First-principles data

| Formula | Space group | System | Method | Magnetic moment [μB per atom] |
|---|---|---|---|---|
| Cd2CrAl3O8 | R-3m | +3.38% shear strain between [11-20] and [0001] | DFT (PBEsol) | 0.21 |